Simulation summary

When the transition state of the gas-phase protolysis Ti(N(CH3)2)2Cl2 + N2H4 → Ti(N(CH3)2)(NH2NH)Cl2 + HN(CH3)2 (singlet path) is calculated with ωB97X-D3(BJ), the magnitude of the imaginary frequency is 1254 cm-1 and the total Hirshfeld charge on the first reactant's atoms is -0.20 e. We ran B3LYP-D4/C-PCM on the second transition state for In–O bond cleavage in the In2O3 cluster model InF2(H2O)-OIn(OH)2(H2O) by HF and H3O⁺ in aqueous solution (3 further explicit waters, etchant at 1 mol/L, its parts already together, a path on which the metal first binds the new group; at this point: In-O breaks) and found that its magnitude of the imaginary frequency is 81 cm-1. We ran ωB97X-D3(BJ) on the transition state of the gas-phase abstraction W((CH3)3CN)2(N(CH3)2)2 + H → W((CH3)3CN)2(CH3NCH2)(N(CH3)2) + H2 (doublet path) and found that its magnitude of the imaginary frequency is 1207 cm-1, its total Hirshfeld charge on the first reactant's atoms is 0.07 e and its net spin population on the first reactant's atoms is 0.50. When the transition state of the gas-phase ligand exchange MoCp2Cl2 + Si2H6 → MoHCp2Cl + SiH3SiH2Cl (singlet path) is calculated with ωB97X-D3(BJ), the magnitude of the imaginary frequency is 249 cm-1 and the total Hirshfeld charge on the first reactant's atoms is 0.18 e.